Simulation summary

DFT-LDA run on trigonal NaKTeO3 (No. 143) (remark: doubtful: it includes the strain energy of another functional's geometry) finished: enthalpy of mixing ΔH_mix from the P-3 end members K2TeO3 and Na2TeO3 = 18.56 meV atom⁻¹
DFT-LDA run on trigonal NaK3Te2O6 (No. 147) (remark: doubtful: it includes the strain energy of another functional's geometry) finished: enthalpy of mixing ΔH_mix from the P-3 end members K2TeO3 and Na2TeO3 = 3.697 meV atom⁻¹